Computed values

r2SCAN meta-GGA run on La4Pt3Ag (space group Pmm2) finished: L* value = 70, a* (CIELAB colour) = 2, b* = -2, chroma in the CIE L*a*b* colour space = 3
r2SCAN meta-GGA run on tetragonal VPdPt₂ (space group I4/mmm, no. 139) finished: formation enthalpy = -0.49 eV atom⁻¹
r2SCAN meta-GGA run on Ti2Pd9Zn (space group P4/mmm) finished: absolute value of the nuclear quadrupole coupling constant of zinc = 2.29 MHz, highest-frequency Zn NQR line = 0.688 MHz
r2SCAN meta-GGA run on La2Cu2Au3 (space group Cmcm) finished: reflectivity at 450 nm = 46 %, reflectivity at 550 nm = 53 %, reflectivity at 633 nm = 59 %, reflectivity at 650 nm = 59 %